amorphous phase of InGaZnO4 (3 K/ps quench), Zn atom (with a share of the trapped electrons; neighbours O at 2.06 and 2.08 Å; nearest metal Zn at 2.53 Å; 1.34 Å from the defect) at an O vacancy holding one H (charge -1; as H on metal; the missing O was bonded to 2 Ga and 2 Zn; nearest metals Zn at 1.3 Å, Zn at 1.6 Å, Ga at 2.3 Å, In at 2.8 Å and Ga at 3.2 Å) by r²SCAN (remark: a learned potential made the glass; it may ionize in a larger cell; metals trap two of the electrons, and in HSE06 such forms are almost never as stable as charge +1) -> s-electron gain inside the atomic sphere vs. the same atom with no defect 0.13